First-principles data

r2SCAN+rVV10 gives a (0001)-oriented surface of La₅Sb₃ [P6₃/mcm, no. 193] (terminated by 2 La, with La₃Sb₃ beneath and, on the other side, La₃Sb₃-terminated, with 2 La beneath) a mean surface energy of 0.91 J/m² and a mean tensile surface stress averaged over directions of 0.8 N/m.
HSE predicts that a (213̄4)-oriented surface of Ba₂SeS [R3̄m, no. 166] (Ba₂SeS-terminated, with Ba₂SeS beneath, from the bulk band edges) has an electron affinity of 2.02 eV.
r2SCAN+rVV10 with HSE06 band edges predicts that S on O's site in C6H5K2NaO7 [P-1] (site 2i at 0.41 0.09 0.2, in equilibrium with the phases into which the crystal would decompose) (remark: further charges may be stable) has a formation energy with Fermi level in mid gap of 1.08 eV.
r²SCAN predicts that a (100)-oriented surface of Al₂PtSr [Cmcm, no. 63] (Al2PtSr-terminated, with Al2PtSr beneath) has a surface energy of 1.32 J/m2.
r2SCAN with HSE06 band edges gives Tm substituting for Bi (TmBi) in MgBi₂O₆ [P4₂/mnm, no. 136] (in equilibrium with the host's decomposition products) (remark: further charges may be stable) a formation energy with Fermi level at valence band top (charge -1) of 3.95 eV and a formation energy with Fermi level at valence band top (charge -2) of 5.22 eV.
r²SCAN gives a (112̄0)-oriented surface of Rh₂Mg₃Sc₃ [P6̄2m, no. 189] (Mg-terminated, with 2 Sc beneath) a work function of 3.34 eV.
r²SCAN gives a (101̄0)-oriented surface of NiMoP₈ [P3̄1c, no. 163] (terminated by 2 P, with 2 P and 2 Ni beneath) a work function of 5.21 eV.
r2SCAN with HSE06 band edges predicts that Na on Ca's site in NaCaSiO3(OH) [P21] (remark: further charges may be stable) has a zero phonon line (electron capture at charge 0) of 4.49 eV, a relaxation energy (electron capture at charge 0) of 1.54 eV, a mean phonon energy (electron capture at charge 0) of 114 meV, a lower bound on the Huang Rhys factor (electron capture at charge 0) of 13.5, a classical barrier to nonradiative capture (electron capture at charge 0) of 1.42 eV and an emission peak if radiative (electron capture at charge 0) of 2.95 eV.
r2SCAN+rVV10 with HSE06 band edges predicts that Br substituting for S (BrS) in InRb₆P₃S₁₄ [C2/c, no. 15] (crystallographic site 8f, atomic coordinates (0.07, 0.05, 0.35)) has a zero phonon line (hole capture at charge 0) of 1.53 eV, a relaxation energy (hole capture at charge 0) of 1.09 eV, a mean phonon energy (hole capture at charge 0) of 24 meV, a lower bound on the Huang Rhys factor (hole capture at charge 0) of 45.6 and a classical barrier to nonradiative capture (hole capture at charge 0) of 0.04 eV.
r²SCAN gives the (001) surface of Ba2Cu2CoO2S2 [I4/mmm] (ending in half a plane of Cu over S, from the bulk band edges) an electron affinity of 4.11 eV.
r²SCAN predicts that L10 MnIr [P4/mmm] has a magnetic moment of 0.00 μB/atom.
HSE predicts that the random-alloy phase of In₀.₀₆₇B₀.₉₃₃P [P6₃mc, no. 186] has a gaps to the conduction edge at other points (M) of 1.82 eV.
r²SCAN predicts that P on S's site next to Ti on Mo's site in 2H-MoS2 [P63/mmc] (remark: P_S–Ti_Mo(-3) may not be converged) has a lowest energy found relative to the nearest pair (charge -3, 3.98 Å apart) of -0.58 eV, a lowest energy found relative to the nearest pair (charge -3, 4.61 Å apart) of -1.16 eV and a lowest energy found relative to the nearest pair (charge -3, 5.08 Å apart) of -0.61 eV.
r2SCAN+rVV10 gives the (001) surface of Ba8Sb4H2O [I4/mmm] (ending in Ba over Sb) a mean surface energy of 0.42 J/m², a filled surface states above valence top of 0.49 eV and a mean tensile surface stress averaged over directions of 0.8 N/m.
r²SCAN predicts that a dilute V solute in ε-FeSi [P213] (remark: it replaces Fe) has a heat of solution at saturation of 0.58 eV, a change of volume of 3.6 Å³ per solute atom and a solute moment of 0.9 μB.
r2SCAN+rVV10 with HSE06 band edges gives Cl substituting for S (ClS) in P₂S₇ [P2₁/c, no. 14] (Wyck. 4e, frac. coords 0.45 0.1 0.62, defect's lowest-energy growth limit) a formation energy with Fermi level at valence band top (charge +1) of -0.37 eV, a formation energy with Fermi level at valence band top (charge 0) of 1.27 eV and a formation energy with Fermi level at valence band top (charge -1) of 3.01 eV.
r²SCAN predicts that a (110)-oriented surface of InCu₂Tm₂ [P4/mbm, no. 127] (terminated by a half layer of Tm, with Cu beneath) has a work function of 3.72 eV.
r²SCAN predicts that a (111)-oriented surface of B2 CoFe [Pm3̄m, no. 221] (terminated by a half layer of Fe, with Co beneath) has a surface energy of 3.10 J/m2.
r²SCAN gives the (100) surface of TaFeCoGa [F-43m] (ending in half a plane of FeCo over TaGa) a tensile surface stress averaged over directions of 3.8 N/m.
r2SCAN+rVV10 gives RaPb2I6 [C2/m] an exfoliation energy of 9.6 meV/Å², an exfoliation energy of 65 meV/atom and an exfoliation energy from a better stacking of 10.1 meV/Å².
r²SCAN predicts that the (101) surface of Ba2PdO2F2 [I4/mmm] (ending in half a plane of PdO over F) has a tensile surface stress averaged over directions of 0.7 N/m.
HSE predicts that a (201)-oriented surface of ZnSr₃O₄ [Cmmm, no. 65] (O-terminated, with Sr₃ZnO₂ beneath, from the bulk band edges) has an ionization potential of 5.14 eV.
r²SCAN predicts that the random-alloy phase of Ru₀.₂₆₇Ga₀.₇₃₃P [F4̄3m, no. 216] has a mixing energy of 123.3 meV/atom, an interaction parameter of 1.261 eV per shared site, a net spin moment of 0.00 μB/atom, a density of 4.62 g/cm³ and a volume above Vegard's law of 0.6 %.
HSE predicts that a (0001)-oriented surface of alpha-NaFeO2-type BiKSe₂ (terminated by a half layer of K, with Se beneath, from the bulk band edges) has an ionization potential of 2.44 eV.
r2SCAN with HSE06 band edges predicts that interstitial In in In2(CN2)3 [R-3c] (in equilibrium with the phases into which the crystal would decompose) (remark: further charges may be stable) has a formation energy with Fermi level in mid gap of 0.61 eV.
r²SCAN gives the (001) surface of Eu3Al2P4 [C2/c] (ending in Eu over Al) a work function of 2.20 eV.
r2SCAN with HSE06 band edges predicts that an interstitial Mg atom (Mgᵢ) in anatase TiO₂ (remark: further charges may be stable) has a transition level below conduction band (+2/+1) of 0.02 eV and a transition level below conduction band (+1/0) of 0.00 eV.
HSE gives a (011̄2)-oriented surface of GaF₃ [R3̄c, no. 167] (terminated by a half layer of F, with F and Ga beneath, from the bulk band edges) an ionization potential of 13.32 eV.
HSE gives the (001) surface of ZnNbO3F [C2/m] (ending in O over O and ZnNbF, from the bulk band edges) an electron affinity of 2.56 eV.
HSE predicts that a (010)-oriented surface of Fe₃Sr₂O₃Se₂ [Pbam, no. 55] (Se-terminated, with Sr beneath, from the bulk band edges) has an ionization potential of 4.41 eV.
r2SCAN+rVV10 with HSE06 band edges predicts that a Mg monovacancy (VMg) in HgMg₂Se₃ [Cc, no. 9] (4a site (0.0, 0.25, 0.5), most favorable growth conditions for the defect) has a formation energy with Fermi level in mid gap of 1.72 eV.
DD-RSH-CAM gives Mg on Sc's site in BiScS3 [P21/m] (remark: further charges may be stable) a transition level above valence band (+1/-1) of 0.08 eV and a transition level below conduction band (+1/-1) of 1.94 eV.